ZrPd3 (I4/mmm, tetragonal) by HSE06 => stiffness matrix element C13 143.4 GPa, stiffness matrix element C33 259.3 GPa, stiffness matrix element C44 96.79 GPa, Poisson's ratio (Hill) 0.319, vL (polycrystal) 5.120 km/s, isotropic aggregate VS 2.641 km/s
NaK2I3 (P-3m1, trigonal) by vdW-DF2 => stiffness matrix element C13 10.69 GPa, stiffness matrix element C33 21.26 GPa, stiffness matrix element C44 10.24 GPa, Poisson's ratio (Hill) 0.285, vL (polycrystal) 2.711 km/s, isotropic aggregate VS 1.487 km/s